Relaxed structures from a DFT study of AlI3 adsorbed on Al-terminated Al3Ti(110) precovered with 6.4 I per nm²

They can include metastable forms and reference structures, such as a clean host or a free molecule. Learned potentials proposed many of the starting structures, and made any amorphous part.

A slab (Al67I12Ti18), relaxed in rev-vdW-DF2 with the first 48 atoms held:
97
Lattice="10.842 0 0 -2.7105 12.9145 0 0 0 30" pbc="T T F"
Al 1.355 2.152 6
Al 4.066 2.152 6
Al 6.776 2.152 6
Al 9.487 2.152 6
Al -1.355 6.457 6
Al 1.355 6.457 6
Al 4.066 6.457 6
Al 6.776 6.457 6
Al -1.355 10.762 6
Al 1.355 10.762 6
Al 4.066 10.762 6
Al 6.776 10.762 6
Al 0 0 7.355
Ti 2.711 0 7.355
Al 5.421 0 7.355
Ti 8.132 0 7.355
Ti 0 4.305 7.355
Al 2.71 4.305 7.355
Ti 5.421 4.305 7.355
Al 8.132 4.305 7.355
Al 0 8.61 7.355
Ti 2.711 8.61 7.355
Al 5.421 8.61 7.355
Ti 8.131 8.61 7.355
Al 1.355 2.152 8.71
Al 4.066 2.152 8.71
Al 6.776 2.152 8.71
Al 9.487 2.152 8.71
Al -1.355 6.457 8.71
Al 1.355 6.457 8.71
Al 4.066 6.457 8.71
Al 6.776 6.457 8.71
Al -1.355 10.762 8.71
Al 1.355 10.762 8.71
Al 4.066 10.762 8.71
Al 6.776 10.762 8.71
Ti 0 0 10.066
Al 2.711 0 10.066
Ti 5.421 0 10.066
Al 8.132 0 10.066
Al 0 4.305 10.066
Ti 2.71 4.305 10.066
Al 5.421 4.305 10.066
Ti 8.132 4.305 10.066
Ti 0 8.61 10.066
Al 2.711 8.61 10.066
Ti 5.421 8.61 10.066
Al 8.131 8.61 10.066
Al 1.365 2.139 11.391
Al 4.07 2.159 11.378
Al 6.755 2.165 11.371
Al 9.477 2.155 11.408
Al 1.361 6.437 11.416
Al 9.461 6.44 11.38
Al 4.089 6.471 11.396
Al 6.778 6.46 11.411
Al -1.374 10.757 11.362
Al 1.351 10.76 11.425
Al 4.084 10.782 11.37
Al 6.783 10.77 11.376
Ti -0.009 4.301 12.73
Ti 2.71 8.582 12.708
Ti 2.697 -0.001 12.835
Ti 8.112 0.02 12.835
Ti 5.425 4.356 12.834
Ti 8.142 8.602 12.788
Al 10.821 0.029 12.921
Al 2.706 4.329 12.943
Al 8.142 4.325 12.906
Al 5.427 8.614 12.881
Al 2.684 12.896 12.944
Al 0.025 8.601 12.965
Al 6.825 2.128 13.987
Al 4.045 2.156 13.998
Al 1.284 2.271 14.041
Al 3.969 10.623 13.988
Al -1.283 10.825 13.965
Al 6.756 10.768 13.998
Al -1.315 6.462 14.073
Al 4.032 6.511 14.139
Al 9.48 2.193 14.182
Al 1.355 6.464 14.196
Al 6.776 6.511 14.217
Al 1.36 10.689 14.22
I 5.119 12.007 15.932
I 2.47 0.812 15.981
I 5.529 3.416 15.969
I 8.316 9.721 16.022
I 4.93 7.499 16.448
I 8.46 5.93 16.457
I 1.551 5.49 16.612
I 1.426 10.235 16.777
I 9.711 2.318 16.931
I 6.231 0.828 19.003
Al 8.732 1.133 19.247
I 7.313 11.882 19.39
I 9.442 2.962 20.802

A slab (Al67I12Ti18), relaxed in rev-vdW-DF2 with the first 48 atoms held:
97
Lattice="10.842 0 0 -2.7105 12.9145 0 0 0 30" pbc="T T F"
Al 1.355 2.152 6
Al 4.066 2.152 6
Al 6.776 2.152 6
Al 9.487 2.152 6
Al -1.355 6.457 6
Al 1.355 6.457 6
Al 4.066 6.457 6
Al 6.776 6.457 6
Al -1.355 10.762 6
Al 1.355 10.762 6
Al 4.066 10.762 6
Al 6.776 10.762 6
Al 0 0 7.355
Ti 2.711 0 7.355
Al 5.421 0 7.355
Ti 8.132 0 7.355
Ti 0 4.305 7.355
Al 2.71 4.305 7.355
Ti 5.421 4.305 7.355
Al 8.132 4.305 7.355
Al 0 8.61 7.355
Ti 2.711 8.61 7.355
Al 5.421 8.61 7.355
Ti 8.131 8.61 7.355
Al 1.355 2.152 8.71
Al 4.066 2.152 8.71
Al 6.776 2.152 8.71
Al 9.487 2.152 8.71
Al -1.355 6.457 8.71
Al 1.355 6.457 8.71
Al 4.066 6.457 8.71
Al 6.776 6.457 8.71
Al -1.355 10.762 8.71
Al 1.355 10.762 8.71
Al 4.066 10.762 8.71
Al 6.776 10.762 8.71
Ti 0 0 10.066
Al 2.711 0 10.066
Ti 5.421 0 10.066
Al 8.132 0 10.066
Al 0 4.305 10.066
Ti 2.71 4.305 10.066
Al 5.421 4.305 10.066
Ti 8.132 4.305 10.066
Ti 0 8.61 10.066
Al 2.711 8.61 10.066
Ti 5.421 8.61 10.066
Al 8.131 8.61 10.066
Al 1.342 2.15 11.385
Al 4.062 2.187 11.401
Al 6.784 2.167 11.366
Al 9.475 2.168 11.37
Al -1.338 6.447 11.375
Al 1.353 6.457 11.378
Al 4.05 6.472 11.38
Al 6.778 6.455 11.436
Al -1.357 10.727 11.395
Al 4.078 10.747 11.372
Al 6.767 10.749 11.362
Al 1.366 10.762 11.417
Ti 2.704 0.007 12.707
Ti 8.13 0.005 12.704
Ti -0.013 4.26 12.84
Ti 5.391 4.289 12.838
Ti 2.729 8.645 12.844
Al 10.829 0.021 12.924
Al 2.681 4.296 12.899
Al 8.098 4.291 12.921
Al 0.034 8.633 12.916
Al 5.455 8.61 12.929
Ti 8.16 8.611 12.851
Al 2.717 12.883 12.934
Al 6.747 2.101 14.037
Al 4.115 6.389 14.011
Al 1.362 6.464 14
Al 9.44 6.501 13.997
Al 6.808 10.797 14.017
Al 4.023 2.001 14.067
Al 1.353 2.109 14.122
Al 9.485 2.129 14.077
Al 4.053 10.777 14.067
Al -1.305 10.907 14.052
Al 1.358 10.843 14.216
Al 6.776 6.431 14.268
I -0.126 5.171 15.979
I 2.922 7.773 15.987
I -1.809 9.245 16.021
I 4.342 3.653 16.073
I 8.025 2.2 16.404
I 5.502 10.952 16.367
I 0.986 0.923 16.579
I 1.608 11.491 16.728
I 6.801 6.396 16.875
Al 1.112 1.66 19.238
I -0.42 3.646 19.536
I 3.549 2.121 19.656
I -2.5 12.384 20.094

A slab (Al67I12Ti18), relaxed in rev-vdW-DF2 with the first 48 atoms held:
97
Lattice="10.842 0 0 -2.7105 12.9145 0 0 0 30" pbc="T T F"
Al 1.355 2.152 6
Al 4.066 2.152 6
Al 6.776 2.152 6
Al 9.487 2.152 6
Al -1.355 6.457 6
Al 1.355 6.457 6
Al 4.066 6.457 6
Al 6.776 6.457 6
Al -1.355 10.762 6
Al 1.355 10.762 6
Al 4.066 10.762 6
Al 6.776 10.762 6
Al 0 0 7.355
Ti 2.711 0 7.355
Al 5.421 0 7.355
Ti 8.132 0 7.355
Ti 0 4.305 7.355
Al 2.71 4.305 7.355
Ti 5.421 4.305 7.355
Al 8.132 4.305 7.355
Al 0 8.61 7.355
Ti 2.711 8.61 7.355
Al 5.421 8.61 7.355
Ti 8.131 8.61 7.355
Al 1.355 2.152 8.71
Al 4.066 2.152 8.71
Al 6.776 2.152 8.71
Al 9.487 2.152 8.71
Al -1.355 6.457 8.71
Al 1.355 6.457 8.71
Al 4.066 6.457 8.71
Al 6.776 6.457 8.71
Al -1.355 10.762 8.71
Al 1.355 10.762 8.71
Al 4.066 10.762 8.71
Al 6.776 10.762 8.71
Ti 0 0 10.066
Al 2.711 0 10.066
Ti 5.421 0 10.066
Al 8.132 0 10.066
Al 0 4.305 10.066
Ti 2.71 4.305 10.066
Al 5.421 4.305 10.066
Ti 8.132 4.305 10.066
Ti 0 8.61 10.066
Al 2.711 8.61 10.066
Ti 5.421 8.61 10.066
Al 8.131 8.61 10.066
Al 4.075 10.776 11.339
Al 4.054 2.128 11.365
Al 6.759 2.132 11.415
Al 9.488 2.13 11.434
Al 1.366 2.151 11.371
Al 1.366 6.441 11.432
Al -1.337 6.482 11.406
Al 4.062 6.472 11.361
Al 6.773 6.474 11.42
Al -1.367 10.776 11.417
Al 1.362 10.766 11.423
Al 6.751 10.751 11.377
Al 5.39 8.612 12.748
Ti -0.007 4.313 12.837
Al 2.725 4.268 12.77
Ti 2.716 8.585 12.827
Ti 8.101 8.592 12.81
Ti -0.005 12.901 12.809
Ti 5.406 12.892 12.798
Ti 5.43 4.282 12.888
Al -0.033 8.72 12.947
Al 2.693 12.906 12.906
Al 8.119 12.897 12.917
Al 8.161 4.183 13.027
Al 3.951 10.672 13.916
Al 1.243 2.182 13.965
Al 4.138 2.218 13.958
Al 4.12 6.315 13.96
Al 6.864 10.697 13.982
Al 6.817 6.319 14.088
Al 9.443 6.431 14.113
Al 1.272 6.613 14.133
Al 6.79 2.033 14.168
Al -1.348 10.813 14.229
Al 1.344 10.818 14.244
Al 9.459 2.047 14.254
Al 5.557 4.199 15.748
I 1.044 4.467 15.723
I 2.726 1.041 15.831
I 3.251 7.889 15.839
I 6.886 8.39 15.788
I 5.319 11.82 15.82
I -0.383 7.645 16.329
I 7.887 5.053 16.742
I 6.187 1.705 16.833
I 9.948 1.77 16.844
I -1.933 11.126 16.798
I 1.787 10.949 16.863
I 4.108 4.787 17.835

A slab (Al67I12Ti18), relaxed in rev-vdW-DF2 with the first 48 atoms held:
97
Lattice="10.842 0 0 -2.7105 12.9145 0 0 0 30" pbc="T T F"
Al 1.355 2.152 6
Al 4.066 2.152 6
Al 6.776 2.152 6
Al 9.487 2.152 6
Al -1.355 6.457 6
Al 1.355 6.457 6
Al 4.066 6.457 6
Al 6.776 6.457 6
Al -1.355 10.762 6
Al 1.355 10.762 6
Al 4.066 10.762 6
Al 6.776 10.762 6
Al 0 0 7.355
Ti 2.711 0 7.355
Al 5.421 0 7.355
Ti 8.132 0 7.355
Ti 0 4.305 7.355
Al 2.71 4.305 7.355
Ti 5.421 4.305 7.355
Al 8.132 4.305 7.355
Al 0 8.61 7.355
Ti 2.711 8.61 7.355
Al 5.421 8.61 7.355
Ti 8.131 8.61 7.355
Al 1.355 2.152 8.71
Al 4.066 2.152 8.71
Al 6.776 2.152 8.71
Al 9.487 2.152 8.71
Al -1.355 6.457 8.71
Al 1.355 6.457 8.71
Al 4.066 6.457 8.71
Al 6.776 6.457 8.71
Al -1.355 10.762 8.71
Al 1.355 10.762 8.71
Al 4.066 10.762 8.71
Al 6.776 10.762 8.71
Ti 0 0 10.066
Al 2.711 0 10.066
Ti 5.421 0 10.066
Al 8.132 0 10.066
Al 0 4.305 10.066
Ti 2.71 4.305 10.066
Al 5.421 4.305 10.066
Ti 8.132 4.305 10.066
Ti 0 8.61 10.066
Al 2.711 8.61 10.066
Ti 5.421 8.61 10.066
Al 8.131 8.61 10.066
Al 1.344 2.152 11.417
Al 4.068 2.188 11.395
Al 6.786 2.165 11.362
Al 9.474 2.168 11.372
Al -1.34 6.443 11.38
Al 1.357 6.457 11.378
Al 4.048 6.468 11.375
Al 6.774 6.459 11.436
Al -1.352 10.728 11.4
Al 4.077 10.747 11.37
Al 6.768 10.748 11.366
Al 1.368 10.764 11.385
Ti 0.006 12.907 12.706
Ti 5.422 12.91 12.704
Ti -0.018 4.269 12.843
Ti 8.162 8.626 12.84
Ti 2.724 8.654 12.84
Al -0.007 0.032 12.934
Al 2.677 4.282 12.916
Ti 5.392 4.303 12.851
Al 8.098 4.304 12.929
Al 0.03 8.618 12.899
Al 5.455 8.623 12.921
Al 2.723 12.893 12.924
Al 6.745 2.117 14.018
Al 1.349 6.449 13.999
Al 4.112 6.413 13.997
Al 9.438 6.524 14.011
Al 6.805 10.815 14.035
Al 4.015 2.008 14.053
Al 9.499 2.138 14.068
Al 1.357 10.806 14.122
Al 4.067 10.786 14.076
Al -1.312 10.914 14.066
Al 1.352 2.071 14.215
Al 6.776 6.482 14.268
I 4.512 3.67 16.023
I -0.209 5.142 15.987
I 2.837 7.746 15.978
I -1.638 9.256 16.067
I 8.048 1.971 16.369
I 5.527 10.717 16.403
I 1.724 11.986 16.58
I 1.099 1.415 16.725
I 6.75 6.516 16.875
Al 1.598 11.242 19.239
I 3.14 9.263 19.536
I -0.837 10.767 19.651
I 5.198 0.521 20.099

A slab (Al67I12Ti18), relaxed in rev-vdW-DF2 with the first 48 atoms held:
97
Lattice="10.842 0 0 -2.7105 12.9145 0 0 0 30" pbc="T T F"
Al 1.355 2.152 6
Al 4.066 2.152 6
Al 6.776 2.152 6
Al 9.487 2.152 6
Al -1.355 6.457 6
Al 1.355 6.457 6
Al 4.066 6.457 6
Al 6.776 6.457 6
Al -1.355 10.762 6
Al 1.355 10.762 6
Al 4.066 10.762 6
Al 6.776 10.762 6
Al 0 0 7.355
Ti 2.711 0 7.355
Al 5.421 0 7.355
Ti 8.132 0 7.355
Ti 0 4.305 7.355
Al 2.71 4.305 7.355
Ti 5.421 4.305 7.355
Al 8.132 4.305 7.355
Al 0 8.61 7.355
Ti 2.711 8.61 7.355
Al 5.421 8.61 7.355
Ti 8.131 8.61 7.355
Al 1.355 2.152 8.71
Al 4.066 2.152 8.71
Al 6.776 2.152 8.71
Al 9.487 2.152 8.71
Al -1.355 6.457 8.71
Al 1.355 6.457 8.71
Al 4.066 6.457 8.71
Al 6.776 6.457 8.71
Al -1.355 10.762 8.71
Al 1.355 10.762 8.71
Al 4.066 10.762 8.71
Al 6.776 10.762 8.71
Ti 0 0 10.066
Al 2.711 0 10.066
Ti 5.421 0 10.066
Al 8.132 0 10.066
Al 0 4.305 10.066
Ti 2.71 4.305 10.066
Al 5.421 4.305 10.066
Ti 8.132 4.305 10.066
Ti 0 8.61 10.066
Al 2.711 8.61 10.066
Ti 5.421 8.61 10.066
Al 8.131 8.61 10.066
Al 9.476 2.138 11.347
Al 1.356 2.132 11.433
Al 4.085 2.126 11.413
Al 6.79 2.14 11.359
Al -1.353 6.464 11.387
Al 1.358 6.477 11.379
Al 6.757 6.48 11.406
Al -1.336 10.766 11.363
Al 1.34 10.767 11.357
Al 4.062 10.768 11.419
Al 6.781 10.768 11.419
Al 4.066 6.466 11.466
Al 0.004 8.617 12.741
Ti 0.017 4.296 12.848
Al 8.138 4.255 12.841
Ti 2.712 8.595 12.828
Ti 8.133 8.606 12.809
Ti 0.009 12.895 12.788
Ti 5.435 12.91 12.789
Ti 5.429 4.263 12.853
Al -2.697 12.898 12.912
Al 2.729 12.91 12.898
Al 2.72 4.177 13
Al 5.424 8.677 13.003
Al 6.719 2.191 13.942
Al 9.614 2.193 13.929
Al 1.469 10.685 13.947
Al 1.396 6.371 13.998
Al 9.409 6.441 14.019
Al -1.446 10.671 13.966
Al 6.748 6.349 14.079
Al 4.049 2.035 14.161
Al 4.068 6.276 14.233
Al 4.097 10.827 14.221
Al 6.765 10.846 14.221
Al 1.382 2.033 14.266
Al 5.452 4.126 15.684
I 8.201 1.176 15.85
I -0.37 4.816 15.844
I 1.857 8.262 15.812
I 0.027 11.801 15.825
I 9.045 8.331 15.877
I 5.552 7.7 16.152
I 4.697 1.656 16.789
I 3.178 5.011 16.801
I 3.625 11.078 16.827
I 7.281 11.161 16.817
I 0.936 1.761 16.88
I 7.158 4.551 17.601

A slab (Al66I9Ti18), relaxed in rev-vdW-DF2 with the first 48 atoms held:
93
Lattice="10.842 0 0 -2.7105 12.9145 0 0 0 30" pbc="T T F"
Al 1.355 2.152 6
Al 4.066 2.152 6
Al 6.776 2.152 6
Al 9.487 2.152 6
Al -1.355 6.457 6
Al 1.355 6.457 6
Al 4.066 6.457 6
Al 6.776 6.457 6
Al -1.355 10.762 6
Al 1.355 10.762 6
Al 4.066 10.762 6
Al 6.776 10.762 6
Al 0 0 7.355
Ti 2.711 0 7.355
Al 5.421 0 7.355
Ti 8.132 0 7.355
Ti 0 4.305 7.355
Al 2.71 4.305 7.355
Ti 5.421 4.305 7.355
Al 8.132 4.305 7.355
Al 0 8.61 7.355
Ti 2.711 8.61 7.355
Al 5.421 8.61 7.355
Ti 8.131 8.61 7.355
Al 1.355 2.152 8.71
Al 4.066 2.152 8.71
Al 6.776 2.152 8.71
Al 9.487 2.152 8.71
Al -1.355 6.457 8.71
Al 1.355 6.457 8.71
Al 4.066 6.457 8.71
Al 6.776 6.457 8.71
Al -1.355 10.762 8.71
Al 1.355 10.762 8.71
Al 4.066 10.762 8.71
Al 6.776 10.762 8.71
Ti 0 0 10.066
Al 2.711 0 10.066
Ti 5.421 0 10.066
Al 8.132 0 10.066
Al 0 4.305 10.066
Ti 2.71 4.305 10.066
Al 5.421 4.305 10.066
Ti 8.132 4.305 10.066
Ti 0 8.61 10.066
Al 2.711 8.61 10.066
Ti 5.421 8.61 10.066
Al 8.131 8.61 10.066
Al 4.054 2.127 11.382
Al 1.356 2.154 11.412
Al 6.784 2.159 11.396
Al 9.481 2.156 11.384
Al -1.342 6.469 11.419
Al 1.371 6.457 11.366
Al 4.041 6.46 11.373
Al 6.764 6.458 11.403
Al -1.368 10.773 11.407
Al 1.361 10.763 11.431
Al 4.07 10.771 11.356
Al 6.75 10.765 11.391
Ti 5.419 4.287 12.696
Ti 8.113 8.604 12.712
Ti -0.017 4.305 12.835
Al 2.706 4.288 12.825
Ti 2.704 8.577 12.8
Ti -0.004 12.894 12.826
Ti 5.391 12.889 12.803
Al 5.427 8.56 12.927
Al 2.685 12.889 12.943
Al 8.121 4.331 12.971
Al -0.026 8.657 12.951
Al 8.114 12.857 12.973
Al 3.95 10.648 13.944
Al 4.14 2.26 14
Al 4.175 6.288 13.994
Al 1.235 6.411 13.974
Al 1.267 2.141 14.056
Al 9.412 2.092 14.077
Al 6.737 2.174 14.105
Al 6.849 10.638 14.062
Al 6.789 6.433 14.196
Al 9.429 6.579 14.191
Al -1.349 10.739 14.175
Al 1.334 10.759 14.252
I 2.765 7.536 15.834
I 2.887 0.936 15.939
I 0.706 4.062 15.927
I 5.227 11.847 15.896
I 8.03 2.638 16.478
I 6.206 6.311 16.741
I -0.948 7.193 16.682
I -2.126 10.919 16.68
I 1.699 10.762 16.897
